DFT results

one H2 molecule on free-standing monolayer 1H-MoS2 with two neighbouring S vacancies in the upper face
functional: r2SCAN+rVV10
remark: r2SCAN+rVV10 missed its lab check on the few such cases measured; one such state, which may not be the lowest
dissociative adsorption energy E_ads,diss, referenced to the gas-phase molecule: -0.89 eV

zirconium mononitride (ZrN) (Fm-3m, no. 225), randomly placed F atoms on N sites, N-site fraction 24%, overall site fraction 12.0/100, no phonons, direction-averaged
functional: r2SCAN + Kubo-Greenwood on PBEsol geometries
remark: many defects may have changed form on relaxing
electrical resistivity in the T → 0 limit: 126 μΩ·cm
residual electrical resistivity normalized by defect concentration: 10 μΩ cm per % of sites

gallium zinc oxide (amorphous, 2 Ga per 1 Zn), O atom (bonded to 1 Ga and 2 Zn; 3.98 Å from the defect) at an O vacancy holding two H (charge +2; as one H on metal and a hydroxyl; the missing O was bonded to 2 Ga and 2 Zn; nearest metals Ga at 1.9 Å, Zn at 1.9 Å, Ga at 2.4 Å, Zn at 2.5 Å and Zn at 3.3 Å)
functional: DFT-r2SCAN
remark: not checked against measurements; a learned potential made the glass; without the cell's charged background, about 0.2 eV higher per unit of positive charge; with the core hole its sign may differ
initial-state O 1s core-level binding energy shift relative to the O average in the defect-free film: -0.05 eV
initial-state O 1s core-level binding energy shift relative to the same atom in the defect-free structure: 0.06 eV

niobium disilicide (NbSi2) (P6_222, no. 180), Re hopping between interstitial positions
functional: DFT-r2SCAN
m_Re at the TS: 0 μ_B
transition-state relaxation volume: 23.8 Å3
minimum Re-Si distance at the transition state: 2.23 Å
minimum Re-Nb distance at the transition state: 2.53 Å

β-phase Ga2O3(010) surface after hydroxylation, with areal densities of 5.8 nm⁻² for terminal OH and 5.8 nm⁻² for bridging OH, reaction O-In(acac)2* + H2O → O-In(OH)(acac)* + Hacac (co-reactant's ligand exchange; following O-H* + In(acac)3 → O-In(acac)2* + Hacac; the grafted In is bonded to one O and two OH of the surface), surface supercell of 1.37 nm²
functional: transition-state theory on HSE06-D3(BJ)//r2SCAN+rVV10
remark: r2SCAN+rVV10 missed its lab check on barriers; a higher saddle may lie on the way; a lower path may exist; the barrier may be largely the molecule's release from another site; the reference surface relaxed to a lower form
log10 k (s⁻¹) for barrier crossing from the adsorbed state, 300 °C: -1.1
log10 k (s⁻¹) for barrier crossing from the adsorbed state, 400 °C: 1.0

monoclinic hafnium dioxide (P2_1/c, no. 14), H_i–S_O center, charge 0, spin 1/2, on the O site with 3 Hf at a mean 2.08 Å, about C1 symmetry, nucleus: H with 1 S at 1.84 Å and 2 Hf at 1.98 to 2.36 Å, part of the defect and with the most spin
functional: DD-PBE0 on HSE06 geometries
remark: this charge is never the stable one
A_iso(¹H): 627 MHz
¹H anisotropic hyperfine constant b (A∥ = a + 2b): 7.97 MHz
local spin population from Voronoi analysis: 0.366 electrons

ditantalum carbide (Ta2C) (P-3m1, no. 164), O hopping between interstitial positions, highest-D direction, (001) in-plane
functional: PBEsol + harmonic transition-state theory on rescaled r2SCAN geometries and vibrations
remark: not checked against measurements; one saddle of the network is mostly a move of host atoms, with an assumed prefactor
log₁₀[D(100 °C)/(m² s⁻¹)]: -29.8
log₁₀[D(400 °C)/(m² s⁻¹)]: -19.3
log₁₀[D(800 °C)/(m² s⁻¹)]: -14.4
Arrhenius activation energy Ea of diffusion at 400 °C: 1.74 eV
log10 D0 (D0 in m²/s, T = 400 °C): -6.3

beta-Si3N4 (P63/m), Ge on Si's site next to Hf on Si's site, net spin 1 μB at charge -1 and 0 μB at charge -2, in a metastable form at charge -1
functional: HISS
remark: it has rearranged away from the named sites; one charge is never the lowest (negative U); such values missed their lab check
ΔE_rel at q = -1, initial geometry q = -2: 1.67 eV
ΔE_rel at q = -2, initial geometry q = -1: 1.45 eV

elementary step *Al(CH3)3F + *WOF3 → *Al(CH3)2F + *WO(CH3)F3 on the W(110) surface
functional: rev-vdW-DF2
remark: this method puts whole depositions too far uphill; a pose with a barely broken bond is lower; a bond is so stretched that an adsorbate may be little more than its pieces
surface reaction energy ΔE, each adsorbate in its own cell: -0.37 eV

4H-carborundum, defect pair of a missing C atom and Si-site vanadium, on the hexagonal C and hexagonal Si sites, net moment 2 μB at charge +1 and 1 μB at charge 0
functional: DD-r2SCAN
remark: the spin is unsure; such values missed their lab check
Eem for electron capture at q = +1 (vertical, if radiative): 1.38 eV
vertical photoionization energy for electron emission from charge state 0: 2.38 eV
photon energy of vertical emission on hole capture at charge 0, if radiative: 1.12 eV
E_opt (vertical), hole photoionization to the valence band from charge +1: 2.12 eV

reaction ZrHCpCl2* → ZrCpCl2* + H* on Al-terminated D023-ZrAl3(110)
functional: optB88-vdW//rev-vdW-DF2
remark: the same calculation in rev-vdW-DF2 missed its lab check
transition-state energy relative to the adsorbed reactant: 0.47 eV

single Fe adatom on clean AlN(10-10)
functional: transition-state theory on PBEsol with r2SCAN+rVV10's prefactor
remark: the same calculation in r2SCAN+rVV10 missed its lab check on barriers
hopping rate per path in the easiest direction at 25 °C: 1e+06 s⁻¹
hopping rate per path in the easiest direction at 100 °C: 2e+07 s⁻¹
hopping rate per path in the easiest direction at 250 °C: 5.9e+08 s⁻¹
hopping rate per path in the easiest direction at 400 °C: 3.8e+09 s⁻¹

gallium(III) nitride (GaN), Mo_Ga, charge +2, spin 1/2, about Cs symmetry, nucleus: Ga with 4 N at 1.93 to 2.03 Å, 3.26 Å from the atom with the most spin, mean of 2 alike
functional: DFT-HSE06
remark: the isotropic part lacks core polarization
smallest-magnitude principal value of the ⁶⁹Ga hyperfine tensor: 48.5 MHz
middle principal value of A(⁶⁹Ga) by magnitude: 49.2 MHz
gallium-69 hyperfine parameter along the principal axis of strongest coupling: 62.9 MHz

complexation equilibrium [Hf(HPO4)(H2O)6]²⁺ + H3PO4 ⇄ [Hf(H2PO4)2(H2O)6]²⁺ in water, ligand, in any protonation state: phosphate
functional: r2SCAN-D4/SMD//B3LYP-D4 with no outer waters
remark: not checked against measurements, and ωB97M-V/SMD's mean absolute error on binding constants is 9.3 log units
log K at 25 °C: 7.1

gas-phase dissociation SbCl2(OSiMe3)⁺ → SbCl(OSiMe3) + Cl⁺
functional: ωB97M-V//ωB97X-D3(BJ)
remark: not checked against measurements
E_diss at 0 K: 7.31 eV

indium zinc oxide (amorphous, 1 In per 3 Zn), O atom (bonded to 1 In and 3 Zn; 1.98 Å from the defect) at an O vacancy (charge +2; the missing O was bonded to 2 In and 2 Zn; nearest metals Zn at 2.1 Å, Zn at 2.5 Å, In at 2.5 Å, Zn at 2.9 Å and In at 2.9 Å)
functional: LAK on r2SCAN geometries
remark: such values missed their lab check; a learned potential made the glass; includes a lasting rearrangement of the glass
¹⁷O QCC (C_Q): 2.52 MHz